Calculated properties

Mn5Ni8Sn3 in R-3m, rhombohedral by r²SCAN → V/N 13.4 A^3/atom
TiVO4 in I41md, tetragonal by r2SCAN+U → V/N 10.1 A^3/atom
Ta3SnC in Cmcm, orthorhombic by r²SCAN → V/N 16.1 A^3/atom
Sc6HO in P-31c, trigonal by revTPSS → V/N 17.9 A^3/atom
Zn3PBr3 in Pm, monoclinic by HSEsol → V/N 25.8 A^3/atom
Rh7Pt2 in P-31m by rev-vdW-DF2 → V/N 14.2 A^3/atom
Ge2AsS2 in C2/m by vdW-DF-cx → V/N 21.8 A^3/atom
Sb3S4Cl in C2/m, monoclinic by HSE06 → V/N 29.6 A^3/atom
CsNa2AsO4 in I-42m, tetragonal by r²SCAN → V/N 16.7 A^3/atom
Ti4Os5Al in P4/mmm, tetragonal by r²SCAN → V/N 14.4 A^3/atom
NaTi(HPO4)(PO4) in Pc, monoclinic by r2SCAN+U → V/N 11.1 A^3/atom
Mn3PaO6 in P1, triclinic by r²SCAN → V/N 12.2 A^3/atom